DFT results

At the DFT-PBEsol level, a (0001)-oriented surface of Mo<sub>2</sub>As<sub>2</sub>O (R-3m, rhombohedral) (6.3 Å thick film) shows an E<sub>vac</sub> − E<sub>F</sub> of 4.8 eV.